crystal & space group & system & method & remark & ΔH$_{f}$ [eV per atom] \\
\hline
In$_{2}$RuMg & Cmcm & - & r2SCAN meta-GGA & - & -0.1 \\
Sn2Ge3SeTe4 & R3m & - & r2SCAN meta-GGA & - & -0.1 \\
TiTe$_{5}$ & Cmcm & sheet, 1 layer & PET-OMat-S (machine-learned potential) & doubtful: it includes the strain energy of another functional's geometry & -0.4 \\
Hf3PtCu2Zn3 & P-62m & - & HSE06 hybrid DFT & doubtful: it includes the strain energy of another functional's geometry & -0.4 \\
BaAu3Ge & P4/nmm & - & GGA-PBEsol & - & -0.5 \\
NbTiGe & P$\bar{6}$2m & - & r2SCAN meta-GGA & - & -0.6 \\
Ta4Nb2C5 & C2/m & - & GGA-PBEsol & - & -0.7 \\
SnPd$_{8}$As$_{2}$ & P$\bar{1}$ & - & r2SCAN+D3(BJ)-ATM & - & -0.4 \\
Li2TlAsS4 & I-42m & - & SevenNet-0 (machine-learned potential) & doubtful: it relaxed to a cell whose proportions differ from the given one's by over 8% & -0.6 \\
Nb$_{3}$Ta$_{4}$N$_{7}$ & P$\bar{6}$m2 & - & GGA-PBEsol & - & -1.3 \\
HfCu2In & Fm-3m & - & r2SCAN meta-GGA & - & -0.2 \\
Zr$_{4}$CN$_{3}$ & P$\bar{3}$m1 & - & GGA-PBEsol & - & -1.6 \\